crystal  symmetry  system  theory  remark  result
Hf3S7SeTa  #156  Cl incorporated on the S sublattice (site 4 of 7), on 1 of 28 sublattice sites  DFT (r2SCAN)  doubtful: the average over energy may be far from the value at the Fermi level itself, and can even change the other way  average DOS within approximately ±0.4 eV of the Fermi level 0.149 states/eV per atom
LaO3V  -  (100) thin film, approximately 8 Å thick, with Se on the outermost O sites  DFT-PBEsol  -  net magnetization 0.40 μB/atom